1. gaseous FeO2, name: iron dioxide: PBE0-D3(BJ)//ωB97X-D3(BJ) (remark: not checked against measurements; a ground state's spin is unsure) VEA 2.28 eV, AEA 2.62 eV, anion vertical detachment energy 3.11 eV
2. gaseous PhOMe, name: anisole: binary-encounter-Bethe (BEB) theory on Hartree-Fock orbitals with an ωB97M-V threshold maximum of the total ionization cross section σ_ion(E) for electron collisions 16.4 Å²